DFT results

LiNbO3-type manganese metastannate, under biaxial strain of +2% in the (0001) plane / PBEsol / relative change in the (0001) interplanar spacing: -2.166 %
Cd2Zn3S4Se in R3m, at 0.5 GPa / r²SCAN / direction-averaged hole mass m_h (harmonic mean): 0.371 m0
Cu₂Al₃ in P3̄m1, under biaxial strain of +0.8% in the (0001) plane / PBEsol / average DOS within approximately ±0.2 eV of the Fermi level: 0.262 states/eV per atom / strain-induced change in total energy: 1.489 meV per atom / half-trace of the in-plane stress tensor (compression negative): 1.973 GPa
GaAlNAs in P3m1, ε_[112̄0] = -1.2%, uniaxial / RPBE / average DOS within approximately ±0.2 eV of the Fermi level: 0.099 states/eV per atom
Ni3Ag3Sn2 in P-4m2, -3% biaxial strain in the (110) plane / LDA / average DOS within approximately ±0.2 eV of the Fermi level: 0.496 states/eV per atom / strain-induced change in total energy: 5.263 meV per atom / half-trace of the in-plane stress tensor (compression negative): -1.589 GPa
Fe₂OSe in R3̄m / PBEsol (remark: not the ground state) / total magnetic moment per atom: 1.55 Bohr magnetons per atom
Ge5Si7 in P3m1, +1% uniaxial strain along [1-100] / HSE06 / calculated VBM–CBM gap: 0.71 eV
MnFePt6 in Fm-3m / r²SCAN / total magnetic moment per atom: 1.18 Bohr magnetons per atom
Co2Fe3 in R-3m / PBEsol / average DOS within approximately ±0.2 eV of the Fermi level: 1.079 states/eV per atom / spin polarization near E_F: -66.71 % / maximum atom-resolved spin moment: 2.592 μB
corundum-type indium oxide in R3̄c / PBE (remark: doubtful) / direction-averaged hole mass m_h (harmonic mean): 1.626 m0
HfZrC₂ in P4/mmm / PBEsol / formation energy: -0.98 eV per atom
TaMn6Al3As3 in P-6m2, -3.6% biaxial strain in the (0001) plane / PBEsol / average DOS within approximately ±0.4 eV of the Fermi level: 0.842 states/eV per atom / spin polarization near E_F: 23.19 % / maximum atom-resolved spin moment: 1.676 μB / strain-induced change in total energy: 48.20 meV per atom / half-trace of the in-plane stress tensor (compression negative): -15.94 GPa
YGaAlN₃ in Cm / PBEsol / direction-averaged hole mass m_h (harmonic mean): 1.286 m0 / ΔE vs. Cc order: 0.791 meV per atom
TaWC₂ in P4/mmm, +2.4% equibiaxial strain in (001), other strain components zero / PBEsol / ⟨d_NN⟩: 2.193 angstrom / d_min(W–first shell): 2.193 angstrom / distance from tungsten to the furthest atom in its first coordination sphere: 2.252 angstrom
Pt₄SiGe₃ in R3, lattice fixed to that of Co₄SiGe₃ / PBE / ⟨d_NN⟩: 2.381 angstrom / ⟨d⟩ from the Pt site to its 13 NNs: 2.643 angstrom
B2NP in P-6m2 / GFN1-xTB (tight binding) (remark: doubtful: it relaxed to a cell whose proportions differ from the given one's by over 8%; without LO-TO splitting) / highest-frequency Γ mode without LO–TO splitting: 1362 1/cm